Computed values

Q: What does r²SCAN give for CaAu3Ni2 (P6/mmm)?
A: The incompressibility is 125 GPa.

Task: estimate the EAM (force field) result for FeNi5 (Cmmm).
Answer: incompressibility 167 GPa

Task: estimate the r²SCAN result for Sr2PdH4 (I4/mmm).
Answer: incompressibility 41 GPa

Task: estimate the r²SCAN result for LuNi2TaO6 (R3).
Answer: incompressibility 180 GPa

Task: estimate the GGA-PBEsol result for PtPdCuGa (P4mm).
Answer: incompressibility 196 GPa

Task: estimate the PET-OMat-S (machine-learned potential) result for SrMg5Se6 (C2/m).
Answer: incompressibility 54 GPa

Q: What does GGA-PBEsol give for CdY (Pm-3m)?
A: The incompressibility is 65 GPa.

Q: What does MACE-MPA-0 (machine-learned potential) give for Hf3Fe4Sn (R-3m)?
A: The incompressibility is 143 GPa.

Q: What does PET-OMat-S (machine-learned potential) give for TaAu5 (P-62m)?
A: The incompressibility is 165 GPa.

Task: estimate the PET-MAD-S 1.6+D3(BJ) (machine-learned potential) result for LiIn3P2Te2 (P-4m2).
Answer: incompressibility 42 GPa

Q: What does PET-MAD-S 1.6 (machine-learned potential) give for Y2ScInP4 (I-4m2)?
A: The incompressibility is 86 GPa.

Q: What does HSE give for Cs2YScSe4 (P-3m1)?
A: The incompressibility is 39 GPa.

Q: What does r²SCAN give for CaSnAs2O8 (C2/m)?
A: The incompressibility is 65 GPa.

Q: What does PET-OMat-S (machine-learned potential) give for Ir2Co3 (I4/mmm)?
A: The incompressibility is 223 GPa.

Q: What does MACE-MPA-0 (machine-learned potential) give for Hf3Sn (P6_3/mmc) (remark: doubtful: the cell is unstable against strain in DFT)?
A: The incompressibility is 114 GPa.

Q: What does MACE-MPA-0 (machine-learned potential) give for Y3Pd2In7 (R-3m)?
A: The incompressibility is 64 GPa.